Calculations on a free-standing 1.67 nm diameter [110] nanowire of Rh (space group Fm-3m) (43 atoms per repeat) with RPBE on rescaled r2SCAN geometries (remark: this method missed its lab check on elements' work functions) yield a Φ of 4.75 eV.
With RPBE on rescaled r2SCAN geometries, we obtain for a freestanding nanowire (growth direction [001], diameter 0.45 nm) of orthorhombic TiSi₂ (space group Cmcm) (4 atoms/cell, cell formula TiSi₃) (remark: this method missed its lab check on elements' work functions; partly reconstructed from the ideal cut) a Φ of 4.07 eV.